| formula | space group | case | method | remark | result |
|---|---|---|---|---|---|
| rock-salt MgO with 2 Ca for Mg in 16 formula units | - | one quasi-random cell, stress-free, space group Fmmm | HSE06 on r²SCAN+rVV10 geometries | not checked against measurements | calculated band gap 6.3 eV |
| Ru(acac)3 adsorbed on Ru/Si-terminated CsCl-type RuSi(110) | - | acac: acetylacetonate | detailed balance with unit sticking on r²SCAN+rVV10//rev-vdW-DF2 | the same calculation in rev-vdW-DF2 missed its lab check on binding energies | log10 of the desorption rate constant in s⁻¹ (200 °C) 8.4; log10 of the desorption rate constant in s⁻¹ (300 °C) 11.0; log10 of the desorption rate constant in s⁻¹ (400 °C) 12.8 |
| a-InGaZnO (In:Ga:Zn = 5:1:3) | - | O atom (bonded to 1 In and 3 Zn; 2.66 Å from the defect) at interstitial H (charge +1; as a hydroxyl; nearest metals Zn at 2.3 Å, In at 2.6 Å, In at 2.7 Å, In at 2.7 Å and Zn at 3.0 Å) | r2SCAN | such values missed their lab check; a learned potential made the glass | quadrupole coupling C_Q of ¹⁷O -2.51 MHz; field-gradient asymmetry η 0.60 |
| pristine W(110) | - | reaction [C11H19O2]* + HfCl4 → Cl* + [C11H19O2]HfCl3* at a full inhibitor layer of 2,2,6,6-tetramethyl-3,5-heptanedione (enol) (bound by Hthd → C11H19O2* + ½ H2; 1.3 per nm²), 1.48 nm² cell | r²SCAN+rVV10 | not checked against measurements | reaction energy (from the separated reactants to the adsorbed products) 0.11 eV |
| C on O's site with added F near the interface of amorphous SiO2 on amorphous InGaZnO4 (model 2) | - | 2.0 Å into the amorphous InGaZnO4 from interface 1 | HSE06 | one site in one model; shallow levels aren't counted; includes a wider rearrangement of the stack | stable charge across the gap of amorphous InGaZnO4 3 e |
| polar orthorhombic ZrO2 containing Ce on 6.25% of the cation sites in a planar arrangement, adjacent cation planes normal to the b axis being filled in turn | - | stress-free, Zr30Ce2O64 cell | r²SCAN+rVV10 | not checked against measurements | mean optical permittivity 5.19 |
| elementary step CH3CH* + * → CH3C* + H* on Ru(0001) | - | - | r²SCAN+rVV10//rev-vdW-DF2 | the same calculation in rev-vdW-DF2 missed its lab check | activation barrier from the adsorbed reactant 0.01 eV |
| symmetric Σ9 (221)[1-10] tilt boundary with S-for-Al substitution in NiAl (CsCl prototype) | - | 4.06 solute atoms per nm² | r²SCAN + Landauer transport | this method missed its lab check on pure metals' clean boundaries; a lower structure may exist; the solute changed the boundary's structure; may not be converged | specific resistance added to the clean boundary's 0.15 fΩ m²; specific resistance 1.27 fΩ m²; mean electron reflection probability 57.2 %; Landauer conductance per area 0.4521 ×10¹⁵ S/m² |
| one Nb atom on a free-standing 1H-WS2 sheet with an isolated W vacancy | - | where it lands | r²SCAN+rVV10 | this method missed its lab check | distance from the sheet's mid-plane 0.00 Å |
| gas-phase ion-pair dissociation e⁻ + HfO(OH) → Hf(OH)⁺ + O⁻ + e⁻ | - | - | ωB97M-V//ωB97X-D3(BJ) | not checked against measurements; spin-contaminated | thermochemical threshold energy at 0 K 12.11 eV |
| SiH3I adsorbate on Cu(111) | - | - | RPBE//rev-vdW-DF2 | the same calculation in rev-vdW-DF2 missed its lab check | adsorption energy (negative if bound) 0.35 eV; formation energy (against SiH4(g), HI(g) and H2(g)) -0.26 eV |
| gaseous Co(OSi(OH)3)(CO)2 | - | - | ωB97M-V//ωB97X-D3(BJ) | - | ground-state spin multiplicity 3 |
| aqueous cleavage of the Si-C bond of Si(CH2SiH3)(OH)2-CH2SiH3 (a cluster model of SiC or SiCO) by water (helped by H2PO4⁻) | - | 3 further explicit waters, etchant at 1 mol/L, dissociative path | LC-ωPBE-D3(BJ)/SMD//B3LYP-D4 | this method missed its lab check; no saddle was found, so a constrained structure stands in for it | Gibbs energy of the second transition state relative to the separated reactants (Si-O forms and 3 H transfers, 25 °C) 118.4 kJ/mol |
| Pt | Fm-3m | free-standing 1.48 nm diameter [100] nanowire, 45 atoms per repeat, 300 K, current along the wire | PBEsol + non-self-consistent spin-orbit coupling | not checked against measurements; the k-mesh may miscount a channel | ballistic conductance (Fermi level shifted by -0.2 eV) 15.3 G₀; ballistic conductance (Fermi level shifted by -0.1 eV) 15.0 G₀; ballistic conductance (Fermi level shifted by +0.1 eV) 15.7 G₀; ballistic conductance (Fermi level shifted by +0.2 eV) 16.2 G₀ |
| gaseous SiMe3(NHtBu) | - | name: (tert-butylamino)trimethylsilane | ωB97M-V//ωB97X-D3(BJ) | - | N 2p share of the orbital emptied by vertical ionization 71 %; C 2p share of the orbital emptied by vertical ionization 20 %; root-mean-square radius of the orbital emptied by vertical ionization 1.7 Å |
| 4H-SiC | P6_3mc, hexagonal | point defect B_C, 4H polytype, charge +1, spin 1, on the quasi-cubic site of C, about Cs symmetry, nucleus: Si with 3 C at 1.88 to 1.89 Å and 1 B at 1.93 Å, 1.93 Å from the atom with the most spin | r²SCAN on HSE06 geometries | the ground state is unsure | net spin on the atom (in its Voronoi cell) -0.001 electrons |